At the GGA-PBEsol level, TiO2 (space group P3221) shows a mass per unit volume of 2.244 g/cm³, an average distance from each atom to its closest neighbor of 1.808 Å, a lattice parameter along the a axis of 5.713 Å, a c lattice constant of 6.273 Å and a mean Ti-site bond distance (CN = 4) of 1.808 Å. As measured, TiO2 (tetragonal 4/mmm) has a density of 4250 kg/m³ (single crystal).
According to rev-vdW-DF2, Pb8S3Se5 (space group Pm) (-1.6% biaxial strain in the (001) plane) (remark: doubtful: the gap is so narrow that the bands may be inverted) has a hole effective mass (harmonic mean over directions) of 0.144 m0.
According to GGA-PBE, Mn3Pd2Ni2 (space group R3m) (remark: not the ground state; doubtful) has a mass per unit volume of 9.254 g/cm³, an average distance from each atom to its closest neighbor of 2.560 Å, a lattice parameter along the a axis of 2.642 Å, a c lattice constant of 44.09 Å and a mean Mn-site bond distance (CN = 12) of 2.587 Å.
According to GW (G0W0@LDA), K2Te (space group Fm-3m) has a calculated band gap of 3.49 eV.
According to PET-OMat-S (machine-learned potential), MnS (space group R-3m) has a highest zone-center phonon frequency of the computed cell of 283.0 1/cm.
According to GGA-PBEsol, InGaAlP3 (space group P3m1) (+1% biaxial strain in the (0001) plane) (remark: doubtful) has a mean high-frequency relative permittivity of 10.21.
At the r2SCAN+rVV10 level, GaY2As3 (space group Cmcm) (at 6 GPa) shows an electronic density of states near the Fermi level (within about 0.4 eV) of 0.145 states/eV per atom.
According to GGA-PBE, HfScAuGa (space group F-43m) has an electronic density of states near the Fermi level (within about 0.2 eV) of 1.266 states/eV per atom and a mean Fermi velocity ⟨v_F⟩ of 2.060 10⁵ m/s.
At the GGA-PBEsol level, Sn2GeC (space group Pmm2) shows a calculated band gap of 0.00 eV.
At the r²SCAN level, SiO2 (space group I4/mmm) (+0.5% biaxial strain in the (001) plane) shows a strain energy of 0.385 meV per atom and a mean in-plane stress σ_∥ (positive = tensile) of 0.917 GPa.
According to revTPSS, ordered PtGe0.5Si0.5 (space group Pmc21) has an electronic density of states near the Fermi level (within about 0.2 eV) of 0.226 states/eV per atom.
At the HSE level, Ba3TiO5 (space group I4/mcm) (at 8 GPa) shows a calculated E_g^dir of 3.966 eV.
According to r2SCAN+D3(BJ), AlBNP (space group P-6m2) has a lowest optical-branch frequency at the BZ center (negative for an imaginary mode) of -67.27 1/cm.
At the GLLB-SC level, a sheet of CdBr2 (on the lattice of CdCl2) shows a hole effective mass (harmonic mean over directions) of 0.777 m0.
At the PET-OMAD-S (machine-learned potential) level, GaN (-0.5% biaxial strain in the (0001) plane) shows a strain energy of 0.762 meV per atom and a mean in-plane stress σ_∥ (positive = tensile) of -2.156 GPa.
At the GGA-PBE level, ordered NaLiS0.5Se0.5 (space group R3m) shows a calculated E_g^dir of 2.636 eV.
According to MACE-MPA-0 (machine-learned potential), TiTa2WCo8 (space group P3m1) has an elastic stiffness constant C44 of 60.71 GPa, a Poisson's ratio ν_H in the Hill approximation of 0.345, a polycrystalline longitudinal sound velocity of 5.128 km/s, an aggregate shear-wave velocity V_S of 2.496 km/s and a Debye temperature derived from elastic moduli of 359.7 K.
According to PW91, ordered HfSi0.875Ge0.125 (space group C2/m) has an electronic density of states near the Fermi level (within about 0.4 eV) of 0.449 states/eV per atom.
According to r²SCAN, ordered HgSe0.5Te0.5 (space group R3m) has an elastic stiffness constant C44 of 11.42 GPa, a Poisson's ratio ν_H in the Hill approximation of 0.365, a polycrystalline longitudinal sound velocity of 2.819 km/s, an aggregate shear-wave velocity V_S of 1.302 km/s and a Debye temperature derived from elastic moduli of 136.8 K.
At the GGA-PBE level, a freestanding sheet of TaS2 shows an average distance from each atom to its closest neighbor of 2.484 Å, a distance between the outermost atomic planes of 3.130 Å, a lattice parameter along the a axis of 3.342 Å and a mean Ta-site bond distance (CN = 6) of 2.484 Å.
At the MACE-MPA-0 (machine-learned potential) level, ordered Ga0.75Al0.25As0.75Sb0.25 (space group Cm) (+5.4% shear strain between [010] and [100]) shows a strain energy of 4.888 meV per atom and a shear stress τ of 1.179 GPa.
According to HSE06@PBE, ordered MgGe0.5Si0.5N2 (space group Pc) (+1% uniaxial strain along [100]) has a calculated band gap of 4.95 eV.
According to GGA-PBEsol, NaLiGa2Se4 (space group C2221) has a calculated band gap of 1.89 eV.
At the DFT-LDA level, ZrTiSi4 (space group C2/m) shows a lattice parameter along the a axis of 13.90 Å, a b-axis length of 3.580 Å, a c lattice constant of 7.171 Å, a mass per unit volume of 4.678 g/cm³, an average distance from each atom to its closest neighbor of 2.494 Å and a conventional unit cell angle β of 90.09 deg.